Computed values

DFT (PBE) predicts that C1 Hf1 N1 Nb1 (R3m) (remark: doubtful: it includes the strain energy of another functional's geometry) has an E_f of -1.13 eV per atom. DFT (PBE) gives ordered Sn0.75Ge0.25O2 (P2/m) a unit-cell parameter a of 4.729 Å, a b-axis length of 3.168 Å, a c of 9.494 Å, a mass per unit volume of 6.500 g/cm3, a mean nearest-neighbour (NN) spacing of 2.011 Å and a cell angle beta (conventional cell) of 90.64 deg.